At the r2SCAN with HSE06 band edges level, Cl incorporated on the O sublattice (Cl_O) in ordered Ga0.5Al1.5O3 (P-1) (Wyckoff 2i, x = 0.12, y = 0.83, z = 0.67, growth conditions giving the defect its lowest formation energy) (remark: further charges may be stable) shows a defect formation energy of the +1 charge state for EF at the valence band edge of -1.16 eV and a defect formation energy of the -1 charge state for EF at the valence band edge of 10.36 eV. At the HSE level, the Sc-Al pair (Sc_Hf–Al_Hf) in monoclinic HfO2 (remark: the host may rearrange around Al_Hf–Sc_Hf(0)) shows a defect magnetic moment μ in the q = 0 state of 0 μ_B. According to r²SCAN, the (20-1) monoclinic AlGaO3 surface (C2/m) (Ga-terminated, with O beneath) has a γ_surf of 1.3 J/m2. According to r²SCAN, the (100) MgSi2Y2 surface (P4/mbm) (terminated by a half-occupied layer of Mg, with Si beneath) has a γ_surf of 1.4 J/m2. At the r2SCAN with HSE06 band edges level, Cl incorporated on the O sublattice (Cl_O) in O5Ta2 (Cm) (Wyck. 2a, frac. coords. 0.59 0 0.37) (remark: further charges may be stable) shows a 300 K emission peak width (FWHM) for capture of a VBM hole by the 0 charge state of 0.64 eV. At the r²SCAN level, a neutral Si vacancy in gamma-Ca2SiO4 (Pnma) (Si-rich) shows a formation energy E_f of 13.4 eV. At the HSE level, P on Zn's site in NaZnP (P4/nmm) (remark: further charges may be stable) shows a transition level ε(2+/3+) measured from the VBM of 0.42 eV, a transition level ε(2+/3+) measured down from the CBM of 1.34 eV, a transition level ε(+/2+) measured from the VBM of 0.45 eV, a transition level ε(+/2+) measured down from the CBM of 1.32 eV, a transition level ε(-/+) measured from the VBM of 0.58 eV and a transition level ε(-/+) measured down from the CBM of 1.19 eV. According to r2SCAN+rVV10 with HSE06 band edges, Li on Zn's site in Cd4ZnSe5 (R3m) (in the growth that favours it most) (remark: further charges may be stable) has a defect formation energy of the +1 charge state for EF at the valence band edge of 0.95 eV, a defect formation energy of the 0 charge state for EF at the valence band edge of 0.71 eV and a defect formation energy of the -1 charge state for EF at the valence band edge of 0.82 eV.